DFT results

| Compound | Space group | System | Method | Result |
|---|---|---|---|---|
| HfCoSi | Pnma | Pd substituting for Co, 1 in 8 | HSE06 | DOS near E_F (about ±0.4 eV) 0.444 states/eV per atom |
| HfAu2Al | Fm-3m | Zn substituting for Au, 1 in 16 | vdW-DF2 | DOS near E_F (about ±0.4 eV) 0.385 states/eV per atom |
| Nb4AuZnC2 | P-6m2 | - | PBEsol | DOS near E_F (about ±0.4 eV) 0.477 states/eV per atom |
| HfTi2ZrO | P4/mmm | - | r2SCAN | DOS near E_F (about ±0.4 eV) 0.810 states/eV per atom |
| Ca4PdAg | P4/mcc | - | PBEsol | DOS near E_F (about ±0.4 eV) 0.714 states/eV per atom; isotropic shear modulus μ (Hill approximation) 16.17 GPa; Hill-averaged Young's modulus 42.21 GPa; stiffness matrix element C11 63.78 GPa; stiffness matrix element C12 27.71 GPa; stiffness matrix element C13 21.00 GPa |
| intermetallic ZrPt6Zn5 | No. 12 | - | AM05 | DOS near E_F (about ±0.4 eV) 0.255 states/eV per atom |
| Ag3Cu4 | R-3m | - | vdW-DF2 | DOS near E_F (about ±0.4 eV) 0.277 states/eV per atom |
| intermetallic Au7CuAl2 | No. 139 | - | BEEF-vdW | DOS near E_F (about ±0.4 eV) 0.309 states/eV per atom |
| TiW2Al5 | P4/mmm | - | LDA | DOS near E_F (about ±0.4 eV) 0.636 states/eV per atom |
| Nb5Se4 (niobium selenide) | No. 87 | - | WC | DOS near E_F (about ±0.4 eV) 0.566 states/eV per atom |
| Sc2Pd2Sn | P4/mbm | - | r2SCAN | DOS near E_F (about ±0.4 eV) 0.481 states/eV per atom |
| D019 Ti3In | P63/mmc | Ta substituting for Ti, 1 in 18 | PBEsol | DOS near E_F (about ±0.4 eV) 1.179 states/eV per atom |